PbFe(TeO₃)₂ (space group C2/c) was studied in r²SCAN+U+rVV10, where its valence band edge splitting ΔEv between spin channels equals 0.58 eV and its fully spin-polarised energy range at the bottom of the conduction band equals 0.05 eV. Cu₆AgGa₆ (space group Immm) was studied in r²SCAN, where its absorptive part of the interband relative permittivity at 0.5 eV equals 119, its absorptive part of the interband relative permittivity at 0.75 eV equals 92, its absorptive part of the interband relative permittivity at 1 eV equals 72, its absorptive part of the interband relative permittivity at 1.25 eV equals 61, its absorptive part of the interband relative permittivity at 1.5 eV equals 41 and its absorptive part of the interband relative permittivity at 2 eV equals 27.